First-principles data

According to optB88-vdW//rev-vdW-DF2, the elementary step CHNH$_2$* + * → CNH$_2$* + H* on Ru(0001) (remark: the same calculation in rev-vdW-DF2 missed its lab check) has an activation barrier from the adsorbed reactant of 0.21 eV.
At the r2SCAN+rVV10//rev-vdW-DF2 level, the reaction MoH2(cyclo[C(CH2CH2)CHCHCHCH])(EtCp)* → MoH2(EtCp)* + cyclo[C(CH2CH2)CHCHCHCH]* on Mo(110) (remark: the same calculation in rev-vdW-DF2 missed its lab check) shows an activation barrier from the adsorbed reactant of 0.30 eV.